## tetragonal In$_{2}$K$_{3}$Cl$_{5}$ [#139], on the lattice of K3In2Br5
HSE06 results
theoretical E$_{g}$: 3.15 eV

## orthorhombic GaTi$_{3}$C [#63], -0.8% uniaxial strain along [001]
AM05 results
theoretical E$_{g}$: 0.00 eV

## trigonal In$_{3}$B$_{3}$As$_{2}$Sb$_{4}$ [#156]
HSE06 results
theoretical E$_{g}$: 0.00 eV

## tetragonal Ca$_{2}$NaPO [#123]
WC results
theoretical E$_{g}$: 0.98 eV